{"formula": "TaNbN2", "sg": "P-6m2", "case": "+2% uniaxial strain along [0001]", "xc": "PBE", "density of states within about 0.2 eV of the Fermi level [states/eV per atom]": 0.053, "energy relative to the unstrained cell [meV/atom]": 9.474, "uniaxial stress, positive in tension [GPa]": 14.22}
{"formula": "ZnBe5O6", "sg": "Cm", "case": "+2% biaxial (001) strain at constant perpendicular cell length", "xc": "PBE", "calculated smallest direct gap [eV]": 3.917}